An O atom (bonded to 1 In and 2 Ga at 1.87 to 2.05 Å) in low-density amorphous InGaZnO<sub>4</sub> (4.75 g/cm³) (defect-free, melt-quenched sample 6) was studied in DFT-r2SCAN (remark: such values missed their lab check; a learned potential made the glass), where its electric quadrupole coupling constant C_Q of the O-17 nucleus equals 6.75 MHz and its quadrupole asymmetry parameter η equals 0.03.